Calculated properties

With HISS, we obtain for a Si dangling bond (backed by three C) with B in place of the Si near the interface of nitrided SiO2 on the polar faces of 4H-SiC (0.7 Å into the 4H-SiC from interface 1, the Si face, (0001), of 4H-SiC against nitrided SiO2) (remark: one site in one model; not checked against measurements) a passivation reaction energy (negative if exothermic) exchanging atoms with α-rhombohedral B and Si (Fermi level at mid-gap of 4H-SiC) of -0.27 eV.